Q: What does a mean-field microkinetic model on r²SCAN+rVV10//rev-vdW-DF2 (worse than guessing on published processes) give for thermal ALD of rhodium films on the Rh(111) substrate from the amidinate [Rh(Me-amd)(CO)₂] with consecutive NH₃ and H₂ steps (doses: 10 Pa for 2 s then 100 Pa for 10 s then 100 Pa for 10 s, with 5 s purges, Me-amd: N,N'-dimethylacetamidinate) (remark: this model missed its lab check; the model has no sink for the precursor's carbon, so any that stays limits growth; the slab's lower magnetic state isn't used; no growth of Rh; that may be false, as this functional puts deposition too far uphill)?
A: The net Rh growth per cycle at 200 °C is 0.00 atoms/nm².